Computed values

When an O atom (bonded to 3 In; 3.33 Å from the defect) at an O vacancy holding one H (charge +1; as H on metal; the missing O was bonded to 3 In; nearest metals In at 1.8 Å, In at 2.2 Å, In at 2.3 Å, In at 3.2 Å and In at 3.6 Å) in amorphous In-Ga-Zn oxide (In:Ga:Zn = 10:1:1) is calculated with r2SCAN meta-GGA (remark: such values missed their lab check; a learned potential made the glass), the quadrupole coupling C_Q of ¹⁷O is 4.68 MHz and the field-gradient asymmetry η is 0.22.

We ran HSE06 on r2SCAN geometries on an O atom (bonded to 3 Ga; 3.01 Å from the defect) at interstitial H (charge +1; as a hydroxyl; nearest metals Ga at 2.5 Å, Ga at 2.5 Å, Ga at 2.7 Å, Ga at 3.3 Å and Ga at 3.5 Å) in amorphous InGaO_x (In/Ga = 1/2) (remark: such values missed their lab check; a learned potential made the glass) and found that its quadrupole coupling C_Q of ¹⁷O is 6.73 MHz.

When an O atom (bonded to 2 In and 2 Ga; to 1 In and 2 Ga without the defect; 2.61 Å from the defect) at an O vacancy (charge +2; the missing O was bonded to 2 In and 1 Ga; nearest metals Ga at 2.5 Å, In at 2.5 Å, In at 2.6 Å, Ga at 2.7 Å and In at 3.4 Å) in amorphous In-Ga oxide (In:Ga = 1:1) is calculated with r2SCAN meta-GGA (remark: such values missed their lab check; a learned potential made the glass; the sign means little, as η is near 1), the quadrupole coupling C_Q of ¹⁷O is -2.58 MHz and the field-gradient asymmetry η is 0.96.

We ran LAK on r2SCAN geometries on an O atom (bonded to 1 In, 1 Ga and 1 Zn at 1.83 to 2.11 Å) in amorphous In-Ga-Zn oxide (In:Ga:Zn = 1:1:4) (defect-free, quenched sample 3) (remark: such values missed their lab check; a learned potential made the glass) and found that its quadrupole coupling C_Q of ¹⁷O is 4.42 MHz.

We ran LAK on r2SCAN geometries on an O atom (bonded to 3 In at 2.06 to 2.12 Å) in amorphous InZnO_x (In/Zn = 2/1) (defect-free, quenched sample 2) (remark: such values missed their lab check; a learned potential made the glass) and found that its quadrupole coupling C_Q of ¹⁷O is 3.55 MHz.

We ran HSE06 on r2SCAN geometries on an O atom (bonded to 2 In and 1 Ga; 3.93 Å from the defect) at interstitial H (charge -1; as H on metal; nearest metals Ga at 1.6 Å, Zn at 2.0 Å, Ga at 2.6 Å, Zn at 3.1 Å and In at 3.2 Å) in low-density amorphous InGaZnO₄ (5.53 g/cm³) (remark: such values missed their lab check; a learned potential made the glass; usually not the lowest form at this charge) and found that its quadrupole coupling C_Q of ¹⁷O is 5.13 MHz.

When an O atom (bonded to 3 Ga and 1 Zn; to 2 Ga and 1 Zn without the defect; 3.12 Å from the defect) at interstitial H (charge -1; as a hydroxyl; nearest metals Ga at 2.3 Å, Ga at 2.8 Å, In at 2.9 Å, Zn at 2.9 Å and In at 3.3 Å) in In-Ga-Zn oxide (amorphous, 2:2:1 metal atomic ratio) is calculated with r2SCAN meta-GGA (remark: such values missed their lab check; a learned potential made the glass; metals trap two of the electrons, and in HSE06 such forms are almost never as stable as charge +1; includes a lasting rearrangement of the glass), the quadrupole coupling C_Q of ¹⁷O is 3.81 MHz and the field-gradient asymmetry η is 0.27.

We ran LAK on r2SCAN geometries on an O atom (bonded to 2 In and 1 Ga at 1.88 to 2.17 Å) in In-Ga-Zn oxide (amorphous, 3:1:2 metal atomic ratio) (defect-free, quenched sample 1) (remark: such values missed their lab check; a learned potential made the glass) and found that its quadrupole coupling C_Q of ¹⁷O is 4.47 MHz.

We ran LAK on r2SCAN geometries on an O atom (bonded to 1 In and 3 Zn; 3.40 Å from the defect) at an O vacancy holding one H (charge -1; as H on metal; the missing O was bonded to 1 In, 1 Ga and 2 Zn; nearest metals Zn at 1.9 Å, Ga at 1.9 Å, In at 2.2 Å, Zn at 2.3 Å and Zn at 3.4 Å) in In-Ga-Zn oxide (amorphous, 5:1:6 metal atomic ratio) (remark: such values missed their lab check; a learned potential made the glass; it may ionize in a larger cell; metals trap two of the electrons, and in HSE06 such forms are almost never as stable as charge +1) and found that its quadrupole coupling C_Q of ¹⁷O is -4.87 MHz.

We ran HSE06 on r2SCAN geometries on an O atom (bonded to 1 In and 3 Zn at 1.95 to 2.14 Å) in amorphous InZnO_x (In/Zn = 1/1) (defect-free, quenched sample 2) (remark: such values missed their lab check; a learned potential made the glass) and found that its quadrupole coupling C_Q of ¹⁷O is -1.81 MHz.

When an O atom (neighbours Ga at 1.82 Å (which has 4 O), Zn at 1.99 Å (5 O), In at 2.08 Å (6 O); 3.38 Å from the defect) at an O vacancy (charge 0; the missing O was bonded to 1 In and 2 Ga; nearest metals Ga at 1.5 Å, In at 1.7 Å, Ga at 2.9 Å, In at 3.0 Å and Zn at 3.2 Å) in In-Ga-Zn oxide (amorphous, 4:2:3 metal atomic ratio) is calculated with r2SCAN meta-GGA (remark: such values missed their lab check; a learned potential made the glass), the quadrupole coupling C_Q of ¹⁷O is 4.90 MHz and the field-gradient asymmetry η is 0.46.

We ran LAK on r2SCAN geometries on an O atom (bonded to 3 In at 2.06 to 2.09 Å) (the higher in coupling of 2 such) in In-Ga-Zn oxide (amorphous, 4:1:1 metal atomic ratio) (defect-free, quenched sample 1) (remark: such values missed their lab check; a learned potential made the glass) and found that its quadrupole coupling C_Q of ¹⁷O is 5.00 MHz.

When an O atom (bonded to 3 Ga at 1.83 to 1.93 Å) in a-Ga₂O₃ (defect-free, quenched sample 3) is calculated with r2SCAN with semicore states (remark: such values missed their lab check; a learned potential made the glass), the quadrupole coupling C_Q of ¹⁷O is 5.58 MHz.

When an O atom (bonded to 2 In and 1 Ga; 3.03 Å from the defect) at interstitial H (charge +1; as a hydroxyl; nearest metals Ga at 2.5 Å, In at 2.7 Å, Zn at 2.7 Å, In at 2.9 Å and Ga at 2.9 Å) in In-Ga-Zn oxide (amorphous, 1:2:1 metal atomic ratio) is calculated with HSE06 on r2SCAN geometries (remark: such values missed their lab check; a learned potential made the glass), the quadrupole coupling C_Q of ¹⁷O is 3.90 MHz.

We ran r2SCAN meta-GGA on an O atom (bonded to 4 Zn; 3.01 Å from the defect) at an O vacancy (charge 0; the missing O was bonded to 4 Zn; nearest metals Zn at 1.5 Å, Zn at 1.7 Å, Zn at 2.0 Å, Zn at 2.1 Å and Zn at 2.8 Å) in amorphous Ga-Zn oxide (Ga:Zn = 1:5) (remark: such values missed their lab check; a learned potential made the glass) and found that its quadrupole coupling C_Q of ¹⁷O is 2.29 MHz and its field-gradient asymmetry η is 0.42.

We ran r2SCAN meta-GGA on an O atom (bonded to 3 In and 1 Ga; 2.81 Å from the defect) at an O vacancy holding one H (charge +1; as H on metal; the missing O was bonded to 2 In and 2 Zn; nearest metals Zn at 1.8 Å, In at 2.2 Å, Zn at 2.6 Å, In at 3.1 Å and Ga at 3.1 Å) in In-Ga-Zn oxide (amorphous, 3:1:1 metal atomic ratio) (remark: such values missed their lab check; a learned potential made the glass) and found that its quadrupole coupling C_Q of ¹⁷O is 2.04 MHz and its field-gradient asymmetry η is 0.76.

We ran r2SCAN meta-GGA on an O atom (bonded to 3 In and 1 Ga; 2.41 Å from the defect) at interstitial H (charge -1; as a hydroxyl; nearest metals Zn at 2.5 Å, Zn at 2.6 Å, Ga at 2.7 Å, In at 2.8 Å and Ga at 3.0 Å) in In-Ga-Zn oxide (amorphous, 2:1:1 metal atomic ratio) (remark: such values missed their lab check; a learned potential made the glass; the structure isn't a minimum in HSE06; metals trap two of the electrons, and in HSE06 such forms are almost never as stable as charge +1; includes a lasting rearrangement of the glass) and found that its quadrupole coupling C_Q of ¹⁷O is -4.50 MHz and its field-gradient asymmetry η is 0.55.

We ran LAK on r2SCAN geometries on an O atom (bonded to 2 In and 1 Ga; 3.38 Å from the defect) at an O vacancy (charge 0; the missing O was bonded to 1 In and 2 Ga; nearest metals In at 1.7 Å, Ga at 1.8 Å, Ga at 2.5 Å, Ga at 3.3 Å and In at 3.4 Å) in amorphous In-Ga oxide (In:Ga = 2:1) (remark: such values missed their lab check; a learned potential made the glass; includes a lasting rearrangement of the glass) and found that its quadrupole coupling C_Q of ¹⁷O is 3.44 MHz.

When an O atom (bonded to 1 In, 1 Ga and 2 Zn; to 2 In and 2 Zn without the defect; 2.46 Å from the defect) at interstitial H (charge -1; as H on metal; nearest metals In at 1.8 Å, In at 1.9 Å, Zn at 2.2 Å, Zn at 2.9 Å and Zn at 3.2 Å) in amorphous In-Ga-Zn oxide (In:Ga:Zn = 1:1:2) is calculated with HSE06 on r2SCAN geometries (remark: such values missed their lab check; a learned potential made the glass; usually not the lowest form at this charge; includes a lasting rearrangement of the glass), the quadrupole coupling C_Q of ¹⁷O is 3.72 MHz.

When an O atom (bonded to 1 In and 2 Ga; 3.02 Å from the defect) at an O vacancy holding one H (charge +1; as H on metal; the missing O was bonded to 1 In and 2 Ga; nearest metals Zn at 2.0 Å, In at 2.3 Å, Ga at 2.7 Å, Ga at 3.1 Å and Ga at 3.4 Å) in In-Ga-Zn oxide (amorphous, 1:4:1 metal atomic ratio) is calculated with LAK on r2SCAN geometries (remark: such values missed their lab check; a learned potential made the glass; includes a lasting rearrangement of the glass), the quadrupole coupling C_Q of ¹⁷O is 5.84 MHz.